Simulation summary

vdW-DF-cx gives trigonal TiNb$_{3}$C$_{2}$P$_{2}$(11$\bar{2}$0) surface (No. 156) (8.1 Å film) a density of states within about 0.2 eV of the Fermi level of 0.553 states/eV per atom.

r2SCAN+rVV10 gives orthorhombic Zr$_{2}$Al$_{3}$(100) surface (No. 43) (11.9 Å film) a density of states within about 0.2 eV of the Fermi level of 0.601 states/eV per atom.

r2SCAN gives cubic Sr$_{2}$MgZn(110) surface (No. 225) (8.4 Å film) (remark: doubtful) a density of states within about 0.2 eV of the Fermi level of 1.042 states/eV per atom.

MGGAC gives tetragonal Sc$_{5}$RhIn$_{4}$ (No. 123) (remark: doubtful) a density of states within about 0.2 eV of the Fermi level of 0.716 states/eV per atom.

r2SCAN+SOC gives trigonal AuPd$_{2}$InSn$_{2}$(11$\bar{2}$0) surface (No. 164) (6.8 Å film) a density of states within about 0.2 eV of the Fermi level of 0.369 states/eV per atom.

optB88-vdW gives tetragonal Zr$_{4}$IrPt(101) surface (No. 124) (4.2 Å film) a density of states within about 0.2 eV of the Fermi level of 1.244 states/eV per atom.

HSE06 predicts that the (10-10) surface of SrIrZn2 (P63/mmc) (11.2 Å film) has a density of states within about 0.2 eV of the Fermi level of 0.307 states/eV per atom.

PBEsol predicts that rhombohedral Hf$_{2}$GaN(11$\bar{2}$0) surface (No. 160) (4.8 Å film) has a density of states within about 0.2 eV of the Fermi level of 0.585 states/eV per atom.

LDA (VWN) predicts that a (100)-oriented slab of NbPt (about 9 Å thick) has a density of states within about 0.2 eV of the Fermi level of 1.032 states/eV per atom.

r2SCAN gives a (11$\bar{2}$0)-oriented slab of Zr$_{4}$CSb$_{2}$As (about 7 Å thick, with Sn for the outermost Sb) a density of states within about 0.2 eV of the Fermi level of 0.734 states/eV per atom.

rev-vdW-DF2 predicts that rhombohedral Hf$_{2}$CSb(11$\bar{2}$0) surface (No. 166) (8.5 Å film) has a density of states within about 0.2 eV of the Fermi level of 0.495 states/eV per atom.

r2SCAN gives tetragonal HfZrTa$_{2}$Si$_{2}$(100) surface (No. 107) (7.6 Å film) a density of states within about 0.2 eV of the Fermi level of 0.887 states/eV per atom.

PBEsol predicts that trigonal V$_{2}$Ru(11$\bar{2}$0) surface (No. 164) (10.3 Å film) has a density of states within about 0.2 eV of the Fermi level of 1.083 states/eV per atom.

r2SCAN+rVV10 predicts that monoclinic Rh$_{4}$NiZn (No. 12) has a density of states within about 0.2 eV of the Fermi level of 1.358 states/eV per atom.

HSE06 gives monoclinic Ca$_{3}$Ir$_{2}$B(100) surface (No. 15) (9.0 Å film) a density of states within about 0.2 eV of the Fermi level of 0.431 states/eV per atom.

PBEsol gives a (100)-oriented slab of HfZrCoAs (about 10 Å thick (on the ordered crystal's own axes), with P for the outermost As) a density of states within about 0.2 eV of the Fermi level of 0.689 states/eV per atom, a spin polarisation near the Fermi level of 10.62 % and a largest spin moment on one atom of 0.085 μB.

MS1 predicts that tetragonal Zr$_{3}$Mn$_{2}$Zn (No. 123) has a density of states within about 0.2 eV of the Fermi level of 0.661 states/eV per atom.

SCAN+rVV10 gives the (010) surface of IrIn3 (Pnma) (12.5 Å film) a density of states within about 0.2 eV of the Fermi level of 0.593 states/eV per atom.

r2SCAN gives tetragonal Pt$_{4}$Zn$_{3}$Ga (No. 139) a density of states within about 0.2 eV of the Fermi level of 0.195 states/eV per atom.

MGGAC predicts that the (001) surface of BaNiSn (P213) (10.3 Å film) has a density of states within about 0.2 eV of the Fermi level of 0.529 states/eV per atom.

optB88-vdW predicts that tetragonal VPd$_{2}$NiGe$_{2}$(001) surface (No. 115) (19.9 Å film) has a density of states within about 0.2 eV of the Fermi level of 0.794 states/eV per atom, a spin polarisation near the Fermi level of -7.53 % and a largest spin moment on one atom of 1.589 μB.

MS0 gives orthorhombic PdAu$_{2}$Al$_{6}$(001) surface (No. 71) (19.0 Å film) a density of states within about 0.2 eV of the Fermi level of 0.401 states/eV per atom.

r2SCAN predicts that hexagonal TaFeGe(10$\bar{1}$0) surface (No. 189) (21.4 Å film) has a density of states within about 0.2 eV of the Fermi level of 0.597 states/eV per atom, a spin polarisation near the Fermi level of -7.14 % and a largest spin moment on one atom of 2.876 μB.

HSE06 predicts that hexagonal MoRu$_{7}$ (No. 187) has a density of states within about 0.2 eV of the Fermi level of 0.694 states/eV per atom.